Calculated properties

compound & space group & system & theory & remark & result \\
\hline
F-terminated Si(100)-(2×1) (one F per dimer atom) & - & etch step (*Ge)(*Si)(*SiF)SiF + F2(g) → (*Si)(*SiF)SiF2 + *GeF (F2 breaking the Si-Ge back bond; Ge in place of one of the site's Si neighbours), periodic slab with a lateral area of 1.18 nm² & RPBE//r²SCAN+rVV10 & not checked against measurements & reaction energy (from the separated reactants to the product) -5.47 eV \\
the second transition state in the aqueous cleavage of the Si-O bond of Si(OH)2-O in the ring Si(OH)2O(SiH2O)4 (a cluster model of SiO2) by H3PO4 with H3O⁺ & - & 3 further explicit waters, etchant at 1 mol/L, its parts already together, associative path; at this point: H transfer & ωB97M-V/SMD//B3LYP-D4 & - & Si-O Wiberg bond order (bond to the leaving group) 0.44; intrinsic atomic orbital charge on the central Si 1.87 e; intrinsic atomic orbital charge on the leaving O -0.91 e \\
formation of RhH(Me-amd)I(CO)2 from Rh(Me-amd)(CO)2 and HI by gas-phase oxidative addition & - & Me-amd: N,N'-dimethylacetamidinate & transition-state theory with Eckart tunneling on r²SCAN-D4//ωB97X-D3(BJ) & the same calculation in ωB97M-V missed its lab check on rates; may be far slower at low pressure & log10 of the rate constant in cm³ molecule⁻¹ s⁻¹ (100 °C, high-pressure limit) -12.9; log10 of the rate constant in cm³ molecule⁻¹ s⁻¹ (200 °C, high-pressure limit) -13.1; log10 of the rate constant in cm³ molecule⁻¹ s⁻¹ (300 °C, high-pressure limit) -13.2; log10 of the rate constant in cm³ molecule⁻¹ s⁻¹ (400 °C, high-pressure limit) -13.3 \\
wurtzite aluminum nitride & - & Sc_Al-N_i pair, charge 0, spin 1/2, about Cs symmetry, nucleus: Al with 4 N at 1.87 to 1.90 Å, 4.49 Å from the atom with the most spin, mean of 2 alike & PBEsol on HSE06 geometries & the isotropic part lacks core polarization & isotropic ²⁷Al hyperfine coupling a 16.0 MHz; axial ²⁷Al hyperfine coupling b (A∥ = a + 2b) 1.62 MHz \\
bare InP(110) & - & band of the Mo-Cl stretch of Cl bonded to Mo (one mode per cell) at the reacting site after the step MoO2Cl2 → MoO2Cl* + Cl*, lateral cell size 1.5 nm² & r²SCAN+rVV10 & not checked against measurements; the product may have lower forms & infrared intensity (per cell, field normal to the surface) 47 km/mol \\
zirconium disilicide & Cmcm & vacancy-mediated migration of tin, substitutional on the Si site, bound to V_Si, lattice parameters c < a < b & RPBE on r²SCAN geometries & not checked against measurements & solute-vacancy binding energy (positive if they attract) 0.04 eV \\
La at the coincidence interface of Cu(111) with N-terminated TiN(111) & - & one solute atom per 0.66 nm², matched at 4:3 surface cells, rotated by 30°, TiN strained by -2.4% and -2.4% & DFT (r2SCAN) & this method missed its lab check; an idealized interface, with no sites tried inside the TiN; may depend strongly on the coverage; the two sides sheared, so it depends on the coverage & Rice-Wang change in the work of separation per solute atom (negative if embrittling) (solute on the TiN fracture surface) -5.50 eV; change in the work of separation per area (solute on the TiN fracture surface) -1.33 J/m² \\
polar orthorhombic (Pca21) HfO2 with Sr on 3.12% of the cation sites and W on 3.12% of the cation sites & - & stress-free, one quasi-random Hf30SrWO64 cell, lowest unconstrained path found for polarization reversal in 32 formula units & r²SCAN+rVV10 & not checked against measurements; its saddle is one of uniform reversal & switching barrier 50.0 meV per formula unit \\